Computed values

Crystal & Symmetry & Case & Method & Remark & Result \\
\hline
TiIrRhCd & F-43m & - & r²SCAN & - & lowest optical phonon at the zone centre (negative if imaginary) 163.1 cm⁻¹ \\
tetrafluorosilane (SiF$_{4}$) & I-43m & under 6 GPa pressure & PBEsol+D3(BJ) & - & lowest optical phonon at the zone centre (negative if imaginary) 209.1 cm⁻¹ \\
MoC & Cmcm & on the lattice of MoB & r²SCAN & - & lowest optical phonon at the zone centre (negative if imaginary) 101.5 cm⁻¹ \\
MgScCuTe3 & P21/m & - & PBEsol & - & lowest optical phonon at the zone centre (negative if imaginary) 27.01 cm⁻¹ \\
B20 nickel monosilicide & P2$_{1}$3 & (001) in-plane biaxial strain of -3%, no out-of-plane cell relaxation & r²SCAN & - & lowest optical phonon at the zone centre (negative if imaginary) 114.5 cm⁻¹ \\
Au$_{2}$Ni$_{4}$MnMgN$_{2}$ & I4/mmm & under biaxial strain of -3% in the (100) plane, other dimensions fixed & r²SCAN & not the ground state & lowest optical phonon at the zone centre (negative if imaginary) 74.64 cm⁻¹ \\
hexagonal PtSn & - & under biaxial strain of -0.8% in the (11-20) plane & WC & - & lowest optical phonon at the zone centre (negative if imaginary) 76.87 cm⁻¹ \\
chalcopyrite CdGeP2 & I-42d & - & HSE06 & - & lowest optical phonon at the zone centre (negative if imaginary) 66.90 cm⁻¹ \\
SrMg$_{4}$Sc intermetallic & F-43m & +1.6% axial strain in the [110] direction & PET-OMat-S (machine-learned potential) & - & lowest optical phonon at the zone centre (negative if imaginary) 103.4 cm⁻¹ \\
Ti$_{2}$Ta$_{4}$N$_{3}$ (titanium tantalum nitride) & Cm & - & PBEsol & - & lowest optical phonon at the zone centre (negative if imaginary) 126.2 cm⁻¹; electron-phonon coupling constant λ 0.268; electrons' mean free path at 300 K 7.999 nm \\
Sr$_{2}$Ag intermetallic & I4/mcm & - & PBEsol & - & lowest optical phonon at the zone centre (negative if imaginary) -28.07 cm⁻¹ \\
SrAg$_{2}$GaGe (strontium silver gallium germanide) & I4mm & - & MACE-MPA-0 (machine-learned potential) & - & lowest optical phonon at the zone centre (negative if imaginary) 53.00 cm⁻¹ \\
Cd2Hg3S3Se2 & Imm2 & +1.2% biaxial strain in the (001) plane & PBEsol & - & lowest optical phonon at the zone centre (negative if imaginary) 22.92 cm⁻¹ \\
Sr2RuGa & R3m & - & PBEsol & - & lowest optical phonon at the zone centre (negative if imaginary) 73.94 cm⁻¹ \\
LuTaN2 & P63/mmc & - & r²SCAN & - & lowest optical phonon at the zone centre (negative if imaginary) 86.75 cm⁻¹ \\
CoAuBi$_{3}$ intermetallic & P2$_{1}$/m & under biaxial strain of +1% in the (001) plane & PET-OMat-S (machine-learned potential) & - & lowest optical phonon at the zone centre (negative if imaginary) 27.13 cm⁻¹ \\
ZnIn2S2Se2 & C2 & - & PBEsol & - & lowest optical phonon at the zone centre (negative if imaginary) 69.81 cm⁻¹ \\
HfRuNiZn intermetallic & Pmmm & - & PET-OMat-S (machine-learned potential) & - & lowest optical phonon at the zone centre (negative if imaginary) 130.3 cm⁻¹ \\
CoPdGe4 & R-3m & -1% biaxial strain in the (0001) plane & PBEsol & - & lowest optical phonon at the zone centre (negative if imaginary) 60.77 cm⁻¹ \\
Ta$_{2}$Nb$_{2}$AsN$_{3}$ & Pmm2 & under biaxial strain of +1.6% in the (001) plane & PBEsol & - & lowest optical phonon at the zone centre (negative if imaginary) 82.65 cm⁻¹ \\
ethanedinitrile (C$_{2}$N$_{2}$) & Pbca & under 3 GPa pressure & rVV10 & - & lowest optical phonon at the zone centre (negative if imaginary) 65.31 cm⁻¹ \\
CdPbS$_{2}$ (cadmium lead sulfide) & P4/mmm & - & PBEsol & - & lowest optical phonon at the zone centre (negative if imaginary) 35.92 cm⁻¹ \\
Pb$_{4}$GeSn$_{3}$ & Amm2 & under biaxial strain of -0.8% in the (010) plane & r²SCAN & - & lowest optical phonon at the zone centre (negative if imaginary) 14.15 cm⁻¹ \\
Sr$_{4}$CoCuAg$_{2}$N$_{2}$ & I4/mmm & - & r²SCAN & - & lowest optical phonon at the zone centre (negative if imaginary) 25.02 cm⁻¹ \\